DFT results

Experiment gives SiO2 (phase not stated) a mean surface energy of 0.2577 J/m² (powder, filler surface in air, sum of dispersion and polar components, gravimetric wetting measurement). With rigid-ion Morse (force field), we obtain for the (010) surface of SiO2 [Pna21] (7.1 Å film) (remark: doubtful) a surface formation energy of 2.03 J/m^2.
With SevenNet-l3i5 (machine-learned potential), we obtain for a neutral Ge vacancy (VGe) (site 2 of 5) in orthorhombic ordered Si0.5Ge0.5 [Imm2, No. 44] (Si-rich case, periodic cell with 30 atoms) an energy of formation of 1.99 eV.